Calculated properties

compound; symmetry; method; remark; result
FeMoO3; Pnma; r²SCAN+U; the magnetic order is undecided; "largest atomic moment 3.71 μB; magnetisation 0.38 T; lead of parallel spins over the best other order -225 meV per magnetic atom"
Ge4As2S; R-3m; r²SCAN+rVV10; -; volume 19.7 Å³ per atom